DFT results

ScInS2 [R3m], at 2 GPa by HSE06 hybrid DFT -> lattice parameter a 3.683 Å, c lattice constant 22.39 Å, theoretical density 4.241 g/cm3, average nearest-neighbor distance 2.701 Å, shortest In nearest-neighbour distance 3.093 Å, distance from In to its farthest first-shell neighbor 3.151 Å
CdNa4As2 [#166] by HSE06 hybrid DFT -> volume per atom 28.7 Å^3/atom
PtPd5As [P4/mmm], +1.5% biaxial strain in the (001) plane by HSE06 hybrid DFT -> theoretical band-gap energy 0.00 eV
Sr6SiGeO2 [#123] by r2SCAN meta-GGA (remark: doubtful: the gap is so narrow that the bands may be crossed or inverted) -> theoretical minimum vertical band gap 0.083 eV
W8Al [#139] by MACE-MPA-0 (machine-learned potential) -> isotropic shear modulus μ (Hill approximation) 112.7 GPa, E_VRH 301.0 GPa, C11 416.1 GPa, C12 236.8 GPa, C13 233.7 GPa, C33 511.2 GPa
Cu4Zr6ScY [#25] by MACE-MPA-0 (machine-learned potential) -> relative energy E_rel (reference: I4mm ordering) -0.070 meV/atom
TiNBr [#166], +1.5% equibiaxial strain in (0001) by r2SCAN+D3(BJ) -> strain component in the direction normal to (0001) -0.934 %
PbLaBiZrO6 [R3] by r2SCAN meta-GGA -> CBM effective mass 0.94 m₀